## Ir2WO6 (space group P42/mnm)
HSE results
formation energy: -1.2 eV per atom

## Cd6BeCoCr16S32 (space group Pmm2)
r²SCAN results
bulk modulus: 91 GPa